crystal, symmetry, case, functional, remark, result
Ru(0001) with subsurface interstitial H, -, "the most weakly bound atom of an adsorbed layer of 10.5 H atoms/nm² (6 per cell), with the others left on the surface, most stable site up to 2.15 Å deep", BEEF-vdW on rescaled rev-vdW-DF2 geometries, "the same calculation in rev-vdW-DF2 missed its lab check on pure metals; reference state: metastable, as a structure with another adatom moved lies lower", energy relative to the adsorbed state H* 0.82 eV
monoclinic Al₃YN₄, Cm, "copper substituting for aluminum, an ordered alloy, on the 2a site with 4 N neighbours at a mean 1.96 Å", r2SCAN meta-GGA, this charge state isn't settled, "closest copper–nitrogen distance, charge state 0 1.88 Å; copper displacement from the lattice site in the 0 charge state 0.58 Å"
Sc-doped wurtzite AlN with Sc on 33.3% of cation sites, -, "(0001) film at +3% biaxial strain, one quasi-random Al32Sc16N48 cell", HSE06 on r²SCAN+rVV10 geometries, this method missed its lab check, calculated Eg (counting any defect levels) 3.73 eV
GaMe3 adsorbed on bare AlN(10-10), -, "coverage 1.08 per nm², reacted: split into GaCH3 (on Al and N) and 2 × CH3 (on Al), 2 Ga-C bonds opened", r²SCAN+rVV10, not checked against measurements; other products may be lower, reactive adsorption energy relative to the gas-phase molecule (negative = exothermic) -2.61 eV
β-Ga₂O₃, -, "defect pair of an oxygen-site vacancy and lithium substituting for gallium, in its lowest form at each charge", r2SCAN meta-GGA, the supercell may bias an open shell's anisotropy; not checked against measurements, "dΔE_f/dε for (001) in-plane biaxial strain (positive in tension), q = +1, εF = 0 at the VBM -73 meV/%; linear coefficient of E_f(ε) for uniaxial stress in the [100] direction, ε > 0 in tension, charge state +1, εF at the VBM -1 meV/%"
a-Al₂O₃ with a surface OH coverage of 7.2 per nm², -, "reaction PH3 → PH2* + H* (with the H going to the surface's O), 1.11 nm² cell, gas at 10 Pa", transition-state theory on r²SCAN+rVV10, this method missed its lab check on sticking probabilities; one patch of a glass that a learned potential made; other bonds change too; the slab has a lower form, "lg(k_rev/s⁻¹), T = 250 °C 7.1"
fragmentation of adsorbed Ni(CH₂CHCH₂)(CH₂CCH₂) into Ni(CH₂CHCH₂) and CH₂CCH₂ adspecies on Si-terminated NiSi₂(111), -, -, rev-vdW-DF2, -, d(Ni–C) at the transition state for the bond being cleaved 2.09 Å; magnitude of the TS imaginary frequency with the slab atoms held fixed 24 cm^-1; Bader charge on the adsorbate in the transition state (net) -1.45 e; ΔZPE‡ (forward) -0.04 eV
cubic BP, -, "silicon substituting for phosphorus, charge -1", r2SCAN meta-GGA, -, Si–B distance to the 4 nearest B neighbors 2.01 Å; force constant k of the Si–B stretch (4 nearest B atoms) 9.9 eV/Å²